Computed values

formula; case; functional; remark; result
bare AlN(10-10); band of the symmetric C-H stretch of CH3 bonded to Si (2 modes per cell) at the reacting site after the step SiMe3(NMe2) → SiMe3* + NMe2*, cell covering 0.9 square nanometres; DFT-PBEsol; the product may have lower forms; average bond length for the stretching mode 1.104 Å
hydroxylated (0001) surface of α-Al2O3 at a bridging OH coverage of 15.3 nm⁻²; "band of the antisymmetric N-C stretch of CH3 bonded to N (mixed with the bend of OH bonded to two Al; rock of CH3 bonded to N; one mode per cell) at the reacting site after the step O-H* + SiMe2(NMe2)2 → O-SiMe2(NMe2)* + HNMe2, cell covering 1.4 square nanometres"; DFT-PBEsol; the product may have lower forms; average bond length for the stretching mode 1.453 Å
otherwise H-passivated Si(001)-(2×1) surface; "band of the Si-H stretch of SiH bonded to two Si (one mode per cell) at the reacting site after the step Cl* + H* → HCl(g) (with both atoms from the first of two neighbouring top atoms that aren't dimerised (SiH-Cl and SiH-H); each site atom also has an outer H), cell covering 2.4 square nanometres"; rev-vdW-DF2; the product may have lower forms; average bond length for the stretching mode 1.505 Å
low-cristobalite SiO2(101) (single-silanol coverage: 4.9 nm⁻²); "band of the C-C stretch of CH2 bonded to C and Si (mixed with the rock of CH3 bonded to C; C-C stretch of CH3 bonded to C; the lower in wavenumber of 2 such; one mode per cell) at the reacting site after the step O-H* + Si(nPr)(OMe)3 → O-Si(nPr)(OMe)2* + MeOH, cell covering 1.6 square nanometres"; DFT-PBEsol; the product may have lower forms; average bond length for the stretching mode 1.533 Å
(0001) surface of β-Si3N4 bearing 6.0 NH2 and 6.0 NH per square nanometer; band of the antisymmetric N-H stretch of weakly hydrogen-bonded NH2 bonded to Si (2 modes per cell) at the reacting site before the step N-H* + SiH3(NiPr2) → N-SiH3* + HNiPr2, cell covering 1.5 square nanometres; r2SCAN+rVV10; -; "average bond length for the stretching mode 1.011 Å; Cartesian force constant of the bonded pair projected onto the bond axis 41.9 eV/Å²; H···N H-bond distance 2.24 Å"
Ru(0001), with a quarter layer of O in hcp hollows (2×2); "band of the symmetric Ru-O stretch of O bonded to three Ru (mixed with the motion of the slab's own bonds; 4 modes per cell), cell covering 1.0 square nanometres"; r2SCAN+rVV10; -; "average bond length for the stretching mode 2.004 Å; Cartesian force constant of the bonded pair projected onto the bond axis 8.8 eV/Å²"
Ge(001)-2x1 with a chemisorbed H layer; "band of the symmetric Ge-H stretch of GeH2 bonded to two Ge (2 modes per cell) at the reacting site before the step H* + H* → H2(g) (with both atoms from the first of two neighbouring top atoms that aren't dimerised (GeH-H and GeH-H); each site atom also has an outer H), cell covering 2.6 square nanometres"; DFT-PBEsol; -; average bond length for the stretching mode 1.549 Å